crystal, symmetry, theory, result
LaBiWO6, Pc, HSE06 with spin-orbit coupling, linear coefficient of the valence edge's spin splitting in HSE06 0.22 eV Å; overall share of the conduction edge's spins on one axis in HSE06 100 %; excess of the least direct gap over the band gap with spin-orbit coupling in HSE06 0.34 eV; overall share of the valence edge's spins on one axis in HSE06 98 %; valley splitting of the valence edge in HSE06 0.000 meV
Cs4SnSbF3, P3m1, HSE06 with spin-orbit coupling, linear coefficient of the valence edge's spin splitting in HSE06 0.00 eV Å; overall share of the conduction edge's spins on one axis in HSE06 50 %; excess of the least direct gap over the band gap with spin-orbit coupling in HSE06 0.00 eV; valley splitting of the valence edge in HSE06 0.000 meV
Ag3BiI6, P312, HSE06 with spin-orbit coupling, linear coefficient of the valence edge's spin splitting in HSE06 0.05 eV Å; overall share of the conduction edge's spins on one axis in HSE06 43 %; excess of the least direct gap over the band gap with spin-orbit coupling in HSE06 0.00 eV; overall share of the valence edge's spins on one axis in HSE06 100 %; valley splitting of the valence edge in HSE06 0.000 meV